First-principles data

H-passivated Si(110) (one H per top-layer Si), recoil ejection of H from the surface, kick 25° from the outward normal at a random open azimuth to the H atom, which has 1 H-Si bond to the surface and is outermost, 1.25 nm² cell at 0 K, one trajectory after a recoil of 3.763 eV | r2SCAN molecular dynamics | restoring force on the hydrogen atom at t = 2.47 fs: 2.68 eV/Å | restoring force on the hydrogen atom at t = 5.16 fs: 2.31 eV/Å | restoring force on the hydrogen atom at t = 10.52 fs: 0.71 eV/Å | restoring force on the hydrogen atom at t = 21.75 fs: 0.16 eV/Å | restoring force on the hydrogen atom at t = 46.34 fs: 0.03 eV/Å